DFT results

crystal  symmetry  case  method  γ_surf [J m⁻²]
YZr2N3 (yttrium zirconium nitride)  No. 164  (01-11) slab  r2SCAN+rVV10  2.23